First-principles data

Crystal	Case	Method	Remark	Initial-state O 1s binding energy relative to the average for oxygen in the defect-free film [eV]	ΔE<sub>B</sub>(O 1s, initial state) with respect to the same site in the defect-free cell [eV]
amorphous InGaZnO4	O atom (bonded to 2 In, 1 Ga and 1 Zn; 2.53 Å from the defect) at interstitial H (charge -1; as H on metal; nearest metals Ga at 1.6 Å, Zn at 2.0 Å, Ga at 2.8 Å, In at 3.0 Å and Ga at 3.3 Å)	r²SCAN	not checked against measurements; a learned potential made the glass; usually not the lowest form at this charge; includes a lasting rearrangement of the glass; without the cell's charged background, about 0.2 eV higher per unit of positive charge; with the core hole its sign may differ	0.10	-0.20